DFT results

crystal & symmetry & method & mean distance from the In site to its 5 nearest neighbours [Å] \\
\hline
In2HfBr2I4 & C2/m, No. 12 & HSE & 3.529 \\